Sb4S3Te2Se (No. 6) | RPBE (remark: doubtful: it includes the strain energy of another functional's geometry) | E_f: -0.13 eV/atom
W3S4Se2 (No. 8), 2D slab, 1L | PBE+D3(BJ) | E_f: -0.71 eV/atom
GaVC2 (No. 156) | PBEsol (remark: doubtful) | E_f: 0.50 eV/atom
KNaTe (No. 62) | MS2 (remark: doubtful: it includes the strain energy of another functional's geometry) | E_f: -1.06 eV/atom